Calculated properties

crystal; theory; remark; result
Si3H8* → SiH3SiH2* + SiH3* on TiSi2(021) (C49, Si-term., a < c < b); harmonic transition-state theory on optB88-vdW//rev-vdW-DF2; "the same calculation in rev-vdW-DF2 missed its lab check on barriers; further bonds break past the saddle"; "log10(k_rev/s⁻¹) at 300 °C, per site at unit coverages 2.6; log10 of the probability of reaction per surface impingement from the gas at 300 °C -0.1"
decomposition of surface-bound RuH(PF3) to surface-bound RuH and PF3 on aluminum-terminated RuAl(100); harmonic transition-state theory on optB88-vdW//rev-vdW-DF2; "the same calculation in rev-vdW-DF2 missed its lab check on barriers; an adsorbate has partly split"; log10(k_rev/s⁻¹) at 300 °C, per site at unit coverages -0.7
decomposition of adsorbed Mo(NH)(CO) to adsorbed Mo(NH) and CO over the Mo/N-terminated (001) surface of β-Mo2N; harmonic transition-state theory on rev-vdW-DF2; "this method missed its lab check on barriers; the program warned about an electronic state; an earlier saddle may be higher"; log10(k_rev/s⁻¹) at 300 °C, per site at unit coverages 10.3
the reaction MoO(OH)I2* → MoO2I2* + H* on Mo(111); harmonic transition-state theory on r2SCAN+rVV10//rev-vdW-DF2; "the same calculation in rev-vdW-DF2 missed its lab check on barriers; a bond is so stretched that an adsorbate may be little more than its pieces; the barrier may be far too high, as the path may not begin at the reactant's lowest pose"; log10(k_rev/s⁻¹) at 300 °C, per site at unit coverages -10.4